crystal; space group; case; functional; remark; result; experiment
TaWSSe3; P3m1, trigonal; ε_biax = +1.5% in the (0001) plane; revPBE; -; density of states within about 0.2 eV of the Fermi level 0.443 states/eV per atom; -
Al4B4N4As3P; P-6m2, hexagonal; (0001) in-plane biaxial strain of +4.5%, no out-of-plane cell relaxation; r2SCAN+D3(BJ)-ATM; without LO-TO splitting; highest zone-center phonon 858 cm⁻¹; -
WMoS2Te2; -; 2D slab; DFT-LDA; -; ionization energy 5.37 eV; -
AgInSe2; R3m, rhombohedral; -; HSE; -; theoretical band gap 0.00 eV; AgInSe2 (I-42d): band gap = 1.2 eV
GeTe2O6; P21/c, monoclinic; -; GGA-PBEsol; doubtful: it includes the strain energy of another functional's geometry; formation energy -1.13 eV per atom; -
HfTi3O8; C222, orthorhombic; ε_biax = +4.5% in the (010) plane; GGA-PBEsol; doubtful; energy relative to the unstrained cell 42.07 meV/atom; -
Na2CrO4; Cmcm, orthorhombic; -; DFT-LDA; -; theoretical band gap 2.77 eV; -
KMoIn2F6; Fm-3m; -; rev-vdW-DF2; -; largest spin moment on one atom 2.570 μB; -
In3Cu5O4; Pm; at 6 GPa; GGA-PBEsol; -; "lattice constant a 5.131 Å; lattice constant b 6.049 Å; lattice constant c 5.526 Å; density 7.374 g/cm³; mean distance to the nearest neighbour 1.950 Å; shortest distance from O to its first shell of neighbours 1.822 Å"; -
Rb2PtC2; P-3m1, trigonal; in the Cs2PtC2 lattice; rSCAN; -; theoretical band gap 1.00 eV; -
InBNP; P3m1, trigonal; -; PET-OMAD-S+D3(BJ) (machine-learned potential); without LO-TO splitting; highest zone-center phonon 808 cm⁻¹; -
Zn3S2Se; P3m1; +1.2% biaxial strain in the (0001) plane; RPBE; -; theoretical smallest direct gap 1.656 eV; -
CaCo2Ge2; I4/mmm; -; SevenNet-0 (machine-learned potential); -; volume 16.5 Å³ per atom; -
WO3; Pm-3m; +0.5% biaxial strain in the (001) plane; GGA-PBEsol; doubtful; lowest optical phonon at the zone centre (negative if imaginary) -321.4 cm⁻¹; -
zircon-type CaCrO4; -; -; HSE; -; theoretical smallest direct gap 3.598 eV; -
YRu2P2; I4/mmm, tetragonal; -1% uniaxial deformation along [001]; r²SCAN; -; mean transverse strain 0.196 %; -